In$_{2}$GaAs$_{2}$Sb in I$\bar{4}$m2, no. 119 by DFT (LDA) -> lowest zone-center optical phonon frequency (negative if imaginary) 40.44 1/cm
MgZnSi2Sb3P in P1, +1.6% uniaxial strain along [001] by DFT-r2SCAN -> lowest zone-center optical phonon frequency (negative if imaginary) 63.97 1/cm
SnMg$_{2}$SiAs$_{4}$ in I$\bar{4}$, no. 82 by PET-OMAD-S (machine-learned potential) -> lowest zone-center optical phonon frequency (negative if imaginary) 58.45 1/cm, lattice thermal conductivity at 300 K, averaged over x, y and z 8.107 W/m·K, in-plane (⊥ c) lattice thermal conductivity at 300 K 8.233 W/m·K, c-axis lattice thermal conductivity at 300 K 7.855 W/m·K, Tr(κ$_{L}$)/3 at 300 K with zero isotopic mass variance 8.216 W/m·K
Nb$_{2}$O$_{5}$ in Fdd2, no. 43 by DFT-r2SCAN (remark: doubtful: it relaxed to a cell whose proportions differ from the given one's by over 8%) -> lowest zone-center optical phonon frequency (negative if imaginary) -28.75 1/cm, relative permittivity ε$_{r}$ (electronic contribution, averaged over directions) 2.760, long-wavelength index of refraction (isotropic average) 1.661; vs experiment: Nb2O5 (B, C2/c): refractive index = 2.64 (at 632.8 nm)